Computed values

Within r2SCAN, Pd1 Si3 Zr1 (P2/m) is found to have a modulus of elasticity in shear of 69.4 GPa, an E of 179 GPa, a Poisson's ratio σ of 0.29, a ρ of 5.67 g/cm^3, a bulk modulus B of 142 GPa and a universal anisotropy of 0.32.

SrPtF6 (R-3m) was studied in r2SCAN, where its m_e* equals 2.30 m₀.

Ca1 Cu1 Sr3 (Pm-3m) was studied in r2SCAN, where its dip position in the reflection spectrum equals 430 nm and its dip reflectance equals 42 %.

Ga16 Ni7 Ti6 (Fm-3m) was studied in r2SCAN, where its Im ε_inter at ħω = 3 eV equals 10 and its Im ε_inter at ħω = 5 eV equals 15.

C16H14CaN2O4 (C2/c) was studied in HSE06, where its theoretical smallest direct gap equals 3.62 eV and its theoretical band gap with SOC equals 3.62 eV.

Au1 K1 Na1 Sb1 (Amm2) was studied in r2SCAN+rVV10 shifted to the HSE06 gap, where its zero-frequency electronic refractive index equals 3.13, its high-frequency dielectric constant equals 9.77, its index of refraction at 589 nm equals 3.71, its long-wavelength Δn equals 0.863, its optical birefringence at 589 nm equals 1.588 and its absorption threshold for vertical transitions at α = 1 μm⁻¹ equals 1.39 eV.

Within r2SCAN, Fe1 Mn4 V5 (P4/mmm) is found to have an average net Bader charge per V atom of 0.63 e, an average net Bader charge per Mn atom of -0.58 e and an average net Bader charge per Fe atom of -0.79 e.

La2 Pd1 Pt1 Zn4 (Amm2) was studied in r2SCAN, where its modulus of elasticity in shear equals 21.1 GPa, its E equals 58.0 GPa, its Poisson's ratio σ equals 0.38, its ρ equals 8.76 g/cm^3, its bulk modulus B equals 72.2 GPa and its universal anisotropy equals 4.8.